a-Al2O3/1L-MoS2 heterostructure, Mo atom (bonded to 6 S at 2.39 Å; 3.1 Å into the monolayer MoS2 from the interface) in a stack / r²SCAN ΔSCF on HSE06+D3(BJ) geometries (remark: atoms' shifts narrowly missed their lab check; one small model of the interface) / core-level Mo 3d binding-energy shift (relative to the mean line inside the monolayer MoS2): 0.01 eV
2H-molybdenum(IV) sulfide (space group P6_3/mmc, hexagonal), S-site C, 2H polytype, at the measured lattice, charge -2, atom: Mo with 1 C at 2.02 Å and 5 S at 2.42 Å, 2.0 Å from the defect / PBEsol ΔSCF on r²SCAN geometries (remark: such values missed their lab check, which had only other elements) / Mo 3d core-level shift (CLS) referenced to the ideal bulk crystal: -1.03 eV